dissociation of adsorbed cyclo[CH2CH2CH2CH2CH2CH2CH2CH2] into cyclo[CH2CH2CH2CH2CH2CH2CH2CH]* and H* on Ir(100) | RPBE//rev-vdW-DF2 (remark: the reactant is unbound in this method, so this means little) | transition-state energy relative to the adsorbed reactant 0.41 eV
the reaction Rh(EtCp)(chd)* → Rh(EtCp)* + chd* on Rh(211), chd: 1,3-cyclohexadiene | rev-vdW-DF2 (remark: this method missed its lab check; an adsorbate's ring lies on the surface, and has nearly left its metal; DFT didn't follow the whole path) | transition-state energy relative to the adsorbed reactant 0.13 eV
step HCOOH* → COOH* + H* on hfac-precovered Ru(0001) (1.3 hfac/nm²), 1.59 nm² cell, hfac: hexafluoroacetylacetonate | optB88-vdW//rev-vdW-DF2 (remark: the same calculation in rev-vdW-DF2 missed its lab check on clean surfaces' barriers; an adsorbed state may be short-lived) | transition-state energy relative to the adsorbed reactant 0.56 eV
(CH3)2NNH2(ads) → CH3N(CH2)NH2(ads) + H(ads) on Mo(110) at a CH2CHCH2 precoverage of 2.7 nm⁻², lateral cell area: 1.12 nm² | rev-vdW-DF2 (remark: this method missed its lab check on clean surfaces' barriers) | transition-state energy relative to the adsorbed reactant 0.41 eV | transition-state destabilisation relative to the clean surface, both energies referenced to the gas (positive = less stable) 0.70 eV
reaction HfH(NH2)CpCl2* → HfH(NH2)Cl2* + (Cp)* on Hf/N-terminated HfN(100) | rev-vdW-DF2 (remark: this method missed its lab check) | transition-state energy relative to the adsorbed reactant 0.85 eV